Q: What does PBE give for tetragonal Ba2 O6 Ti1 Zr1 [No. 99]?
A: The atomic volume is 14 A^3/atom.